Simulation summary

## Pb₄(CO₃)Cl₆·H₂O (space group P2₁/m, no. 11)
r2SCAN with spin–orbit coupling results
spin-orbit-induced spin splitting in the valence band: 0.00 meV
α (VB spin splitting): 0.00 eV Å
spin splitting ΔCB: 0.00 meV
spin-splitting coefficient αCB: 0.00 eV Å

## BaMnO₄Sr (space group I4mm, no. 107)
r2SCAN+U results
effective mass of conduction electrons within the a–b plane: 0.29 m_e

## C11H8Cl2CuN2O (space group P-1)
r2SCAN+rVV10 shifted to the HSE06 gap results
refractive index extrapolated to infinite wavelength: 1.85
high-frequency dielectric constant: 3.43
index of refraction at 589 nm: 1.91
optical birefringence (λ → ∞): 0.291
refractive-index anisotropy at 589 nm: 0.323
V-number: 17

## Cl₃FSn₂ (space group C2/m, no. 12)
r2SCAN+rVV10 results
conduction-band effective mass: 0.69 m_e